Simulation summary

Task: estimate the r2SCAN meta-GGA result for hexagonal SiC (4H, P6₃mc) containing 3.8×10²⁰ B atoms/cm³ in place of 0.781% of the Si atoms (dopants: neutral and periodic, site: hexagonal, neighbors: 4 C, lattice: undoped r2SCAN, site symmetry: 3m, SOC: off) (remark: not checked against measurements; another form is close in energy, and other methods may prefer it).
Answer: dopant scattering potential for holes (rms matrix element times cell volume, between states 0.31 Å⁻¹ apart and 0.06 eV from the band edge) 96 eV Å³

Task: estimate the TASK on r2SCAN geometries result for crystalline InP (F-43m) containing 6.25 Cd_In impurities per hundred In sites (1.2×10²¹ cm⁻³) (periodically arranged neutral impurities, cell dimensions from r2SCAN+rVV10 for the undoped crystal, no spin-orbit interaction) (remark: not checked against measurements).
Answer: dopant scattering potential for holes (rms matrix element times cell volume, between states 0.76 Å⁻¹ apart and 0.25 eV from the band edge) 76 eV Å³

Q: What does LAK on r2SCAN geometries give for heavily gallium-doped 3C-SiC (F-43m) with 1.56% carbon-site substitution (7.6×10²⁰ cm⁻³) (periodic dopants in the neutral charge state, lattice vectors of the r2SCAN-relaxed undoped host, spin-orbit effects omitted) (remark: not checked against measurements)?
A: The dopant scattering potential for holes (rms matrix element times cell volume, between states 0.62 Å⁻¹ apart and 0.14 eV from the band edge) is 25 eV Å³.

Q: What does TASK on r2SCAN+rVV10 geometries give for 2H-WS2 (P63/mmc) with Ta on 2% of the W sites (3.7×10²⁰ cm⁻³) (bulk layered crystal, periodic array of neutral dopants, at the undoped r2SCAN+rVV10 lattice, no spin-orbit coupling) (remark: not checked against measurements)?
A: The dopant scattering potential for holes (rms matrix element times cell volume, between states 0.46 Å⁻¹ apart and 0.34 eV from the band edge) is 130 eV Å³.

Task: estimate the r2SCAN meta-GGA result for Si3Ge (P-4m2) with Ga on 12.5% of the Ge sites (1.5×10²¹ cm⁻³) (ordered alloy, periodic array of neutral dopants, at the undoped r2SCAN lattice, no spin-orbit coupling) (remark: not checked against measurements).
Answer: dopant scattering potential for holes (rms matrix element times cell volume, between states 0.81 Å⁻¹ apart and 0.34 eV from the band edge) 88 eV Å³

Task: estimate the LAK on r2SCAN geometries result for heavily boron-doped 3C-SiC (F-43m) with 0.926% silicon-site substitution (4.5×10²⁰ cm⁻³) (periodic dopants in the neutral charge state, lattice vectors of the r2SCAN-relaxed undoped host, spin-orbit effects omitted) (remark: not checked against measurements).
Answer: dopant scattering potential for holes (rms matrix element times cell volume, between states 0.48 Å⁻¹ apart and 0.05 eV from the band edge) 57 eV Å³

Q: What does r2SCAN meta-GGA give for Ge-doped InAs (F-43m, 2.8×10²⁰ cm⁻³, 1.56% of As sites substituted) (periodically arranged neutral impurities, cell dimensions from r2SCAN+rVV10 for the undoped crystal, no spin-orbit interaction) (remark: not checked against measurements)?
A: The dopant scattering potential for holes (rms matrix element times cell volume, between states 0.45 Å⁻¹ apart and 0.17 eV from the band edge) is 79 eV Å³.

Task: estimate the LAK on r2SCAN geometries result for Ga-doped SiGe (F-43m, 8.7×10²⁰ cm⁻³, 3.7% of Ge sites substituted) (chemically ordered alloy, periodic neutral impurities, r2SCAN lattice of the undoped host, spin-orbit coupling neglected) (remark: not checked against measurements).
Answer: dopant scattering potential for holes (rms matrix element times cell volume, between states 0.65 Å⁻¹ apart and 0.43 eV from the band edge) 41 eV Å³

Task: estimate the r2SCAN on r2SCAN+rVV10 geometries result for 2H-MoS2:P (P63/mmc, [P] = 3.7×10²⁰ cm⁻³, 1% of S sites) (ordered uncharged dopants in a bulk layered crystal, r2SCAN+rVV10-optimized lattice of the undoped material, spin-orbit effects ignored) (remark: not checked against measurements).
Answer: dopant scattering potential for holes (rms matrix element times cell volume, between states 0.46 Å⁻¹ apart and 0.31 eV from the band edge) 130 eV Å³

Task: estimate the LAK on r2SCAN geometries result for substitutional Si_(1−x)Tl_x (Fd-3m, x = 3.12%, [Tl] = 1.5×10²¹ cm⁻³) (periodic dopants in the neutral charge state, lattice vectors of the r2SCAN-relaxed undoped host, spin-orbit effects omitted) (remark: not checked against measurements).
Answer: dopant scattering potential for holes (rms matrix element times cell volume, between states 0.82 Å⁻¹ apart and 0.32 eV from the band edge) 190 eV Å³

Q: What does r2SCAN meta-GGA give for In-doped SiGe (F-43m, 3.7×10²⁰ cm⁻³, 1.56% of Ge sites substituted) (chemically ordered alloy, periodic neutral impurities, r2SCAN lattice of the undoped host, spin-orbit coupling neglected) (remark: not checked against measurements)?
A: The dopant scattering potential for holes (rms matrix element times cell volume, between states 0.49 Å⁻¹ apart and 0.26 eV from the band edge) is 76 eV Å³.

Task: estimate the r2SCAN meta-GGA result for Si3Ge (space group P-4m2) in which In replaces 2.08% of the Si atoms (7.5×10²⁰ cm⁻³) (ordered alloy, periodic array of neutral dopants, site beside 2 Si and 2 Ge, at the undoped r2SCAN lattice, site symmetry mm2, no spin-orbit coupling) (remark: not checked against measurements; another form is close in energy, and other methods may prefer it).
Answer: dopant scattering potential for holes (rms matrix element times cell volume, between states 0.57 Å⁻¹ apart and 0.32 eV from the band edge) 140 eV Å³

Task: estimate the LAK on r2SCAN geometries result for Cd-doped InAs (F-43m, 5.6×10²⁰ cm⁻³, 3.12% of In sites substituted) (periodically arranged neutral impurities, cell dimensions from r2SCAN+rVV10 for the undoped crystal, no spin-orbit interaction) (remark: not checked against measurements).
Answer: dopant scattering potential for holes (rms matrix element times cell volume, between states 0.52 Å⁻¹ apart and 0.24 eV from the band edge) 53 eV Å³

Task: estimate the TASK on r2SCAN geometries result for GaAs (F-43m) with Cd on 6.25% of the Ga sites (1.4×10²¹ cm⁻³) (periodic array of neutral dopants, at the undoped r2SCAN lattice, no spin-orbit coupling) (remark: not checked against measurements).
Answer: dopant scattering potential for holes (rms matrix element times cell volume, between states 0.78 Å⁻¹ apart and 0.29 eV from the band edge) 100 eV Å³

Task: estimate the LAK on r2SCAN geometries result for 3C-SiC (F-43m) with B on 6.25% of the C sites (3.0×10²¹ cm⁻³) (periodic array of neutral dopants, at the undoped r2SCAN lattice, no spin-orbit coupling) (remark: not checked against measurements).
Answer: dopant scattering potential for holes (rms matrix element times cell volume, between states 1.02 Å⁻¹ apart and 0.17 eV from the band edge) 100 eV Å³

Q: What does HSE06 on r2SCAN geometries give for substitutional Si_(1−x)B_x (Fd-3m, x = 3.12%, [B] = 1.5×10²¹ cm⁻³) (periodic dopants in the neutral charge state, lattice vectors of the r2SCAN-relaxed undoped host, spin-orbit effects omitted) (remark: not checked against measurements)?
A: The dopant scattering potential for holes (rms matrix element times cell volume, between states 0.82 Å⁻¹ apart and 0.32 eV from the band edge) is 5 eV Å³.

Q: What does HSE06 on r2SCAN geometries give for Be-doped InP (F-43m, 7.3×10²⁰ cm⁻³, 3.7% of In sites substituted) (periodically arranged neutral impurities, cell dimensions from r2SCAN+rVV10 for the undoped crystal, no spin-orbit interaction) (remark: not checked against measurements)?
A: The dopant scattering potential for holes (rms matrix element times cell volume, between states 0.62 Å⁻¹ apart and 0.28 eV from the band edge) is 5 eV Å³.

Q: What does LAK on r2SCAN geometries give for 4H-SiC:B (P63mc, [B] = 1.3×10²¹ cm⁻³, 2.78% of Si sites) (dopants: neutral and periodic, site: hexagonal, neighbors: 4 C, lattice: undoped r2SCAN, site symmetry: 3m, SOC: off) (remark: not checked against measurements; another form is close in energy, and other methods may prefer it)?
A: The dopant scattering potential for holes (rms matrix element times cell volume, between states 0.79 Å⁻¹ apart and 0.27 eV from the band edge) is 58 eV Å³.

Q: What does TASK on r2SCAN geometries give for SiC (polytype 3C, space group F-43m, dopant Al, Si-site dopant occupancy 3.12%, concentration 1.5×10²¹ cm⁻³) (periodic dopants in the neutral charge state, lattice vectors of the r2SCAN-relaxed undoped host, spin-orbit effects omitted) (remark: not checked against measurements)?
A: The dopant scattering potential for holes (rms matrix element times cell volume, between states 0.72 Å⁻¹ apart and 0.16 eV from the band edge) is 30 eV Å³.

Task: estimate the r2SCAN meta-GGA result for SiC (polytype 3C, space group F-43m, dopant In, C-site dopant occupancy 3.7%, concentration 1.8×10²¹ cm⁻³) (periodic dopants in the neutral charge state, lattice vectors of the r2SCAN-relaxed undoped host, spin-orbit effects omitted) (remark: not checked against measurements).
Answer: dopant scattering potential for holes (rms matrix element times cell volume, between states 0.83 Å⁻¹ apart and 0.26 eV from the band edge) 26 eV Å³

Task: estimate the r2SCAN on r2SCAN+rVV10 geometries result for tantalum-doped 2H-WSe2 (P63/mmc) at a doping concentration of 2.0×10²¹ cm⁻³ (12.5% of W sites) (ordered uncharged dopants in a bulk layered crystal, r2SCAN+rVV10-optimized lattice of the undoped material, spin-orbit effects ignored) (remark: not checked against measurements).
Answer: dopant scattering potential for holes (rms matrix element times cell volume, between states 1.10 Å⁻¹ apart and 0.59 eV from the band edge) 36 eV Å³

Task: estimate the TASK on r2SCAN geometries result for Si (Fd-3m) with In on 0.463% of the Si sites (2.3×10²⁰ cm⁻³) (periodic array of neutral dopants, at the undoped r2SCAN lattice, no spin-orbit coupling) (remark: not checked against measurements).
Answer: dopant scattering potential for holes (rms matrix element times cell volume, between states 0.39 Å⁻¹ apart and 0.12 eV from the band edge) 200 eV Å³

Task: estimate the TASK on r2SCAN geometries result for Mg-doped GaAs (F-43m, 8.1×10²⁰ cm⁻³, 3.7% of Ga sites substituted) (periodic dopants in the neutral charge state, lattice vectors of the r2SCAN-relaxed undoped host, spin-orbit effects omitted) (remark: not checked against measurements).
Answer: dopant scattering potential for holes (rms matrix element times cell volume, between states 0.64 Å⁻¹ apart and 0.34 eV from the band edge) 28 eV Å³

Q: What does HSE06 on r2SCAN geometries give for Ge (Fd-3m) with Al on 3.12% of the Ge sites (1.4×10²¹ cm⁻³) (periodic array of neutral dopants, at the undoped r2SCAN lattice, no spin-orbit coupling, conduction band edge taken at L) (remark: not checked against measurements)?
A: The dopant scattering potential for holes (rms matrix element times cell volume, between states 0.78 Å⁻¹ apart and 0.40 eV from the band edge) is 67 eV Å³.

Task: estimate the r2SCAN on r2SCAN+rVV10 geometries result for 2H-MoS2 (P63/mmc) with Ta on 12.5% of the Mo sites (2.3×10²¹ cm⁻³) (bulk layered crystal, periodic array of neutral dopants, at the undoped r2SCAN+rVV10 lattice, no spin-orbit coupling) (remark: not checked against measurements).
Answer: dopant scattering potential for holes (rms matrix element times cell volume, between states 1.14 Å⁻¹ apart and 0.90 eV from the band edge) 67 eV Å³

Q: What does LAK on r2SCAN geometries give for 4H-SiC (P63mc) with In on 2.08% of the C sites (1.0×10²¹ cm⁻³) (periodic array of neutral dopants, site beside 4 Si (hexagonal), at the undoped r2SCAN lattice, site symmetry 3m, no spin-orbit coupling) (remark: not checked against measurements; another form is close in energy, and other methods may prefer it)?
A: The dopant scattering potential for holes (rms matrix element times cell volume, between states 0.68 Å⁻¹ apart and 0.26 eV from the band edge) is 43 eV Å³.

Q: What does TASK on r2SCAN geometries give for In-doped SiGe (F-43m, 7.3×10²⁰ cm⁻³, 3.12% of Ge sites substituted) (chemically ordered alloy, periodic neutral impurities, r2SCAN lattice of the undoped host, spin-orbit coupling neglected) (remark: not checked against measurements)?
A: The dopant scattering potential for holes (rms matrix element times cell volume, between states 0.57 Å⁻¹ apart and 0.34 eV from the band edge) is 120 eV Å³.

Task: estimate the TASK on r2SCAN geometries result for heavily doped Si (Fd-3m) with Ga substituting for 0.463% of the host atoms (2.3×10²⁰ cm⁻³) (periodic dopants in the neutral charge state, lattice vectors of the r2SCAN-relaxed undoped host, spin-orbit effects omitted) (remark: not checked against measurements).
Answer: dopant scattering potential for holes (rms matrix element times cell volume, between states 0.39 Å⁻¹ apart and 0.12 eV from the band edge) 120 eV Å³

Task: estimate the r2SCAN meta-GGA result for heavily doped Si (Fd-3m) with B substituting for 0.781% of the host atoms (3.9×10²⁰ cm⁻³) (periodic dopants in the neutral charge state, lattice vectors of the r2SCAN-relaxed undoped host, spin-orbit effects omitted) (remark: not checked against measurements).
Answer: dopant scattering potential for holes (rms matrix element times cell volume, between states 0.50 Å⁻¹ apart and 0.23 eV from the band edge) 17 eV Å³

Task: estimate the r2SCAN meta-GGA result for SiGe (F-43m) with Tl on 3.12% of the Ge sites (7.3×10²⁰ cm⁻³) (ordered alloy, periodic array of neutral dopants, at the undoped r2SCAN lattice, no spin-orbit coupling) (remark: not checked against measurements).
Answer: dopant scattering potential for holes (rms matrix element times cell volume, between states 0.57 Å⁻¹ apart and 0.34 eV from the band edge) 120 eV Å³

Task: estimate the r2SCAN meta-GGA result for heavily aluminum-doped 3C-SiC (F-43m) with 0.926% carbon-site substitution (4.5×10²⁰ cm⁻³) (periodic dopants in the neutral charge state, lattice vectors of the r2SCAN-relaxed undoped host, spin-orbit effects omitted) (remark: not checked against measurements).
Answer: dopant scattering potential for holes (rms matrix element times cell volume, between states 0.48 Å⁻¹ apart and 0.05 eV from the band edge) 82 eV Å³

Task: estimate the TASK on r2SCAN+rVV10 geometries result for 2H-WSe2 (P63/mmc) with Nb on 3.12% of the W sites (5.0×10²⁰ cm⁻³) (bulk layered crystal, periodic array of neutral dopants, at the undoped r2SCAN+rVV10 lattice, no spin-orbit coupling) (remark: not checked against measurements).
Answer: dopant scattering potential for holes (rms matrix element times cell volume, between states 0.95 Å⁻¹ apart and 0.27 eV from the band edge) 36 eV Å³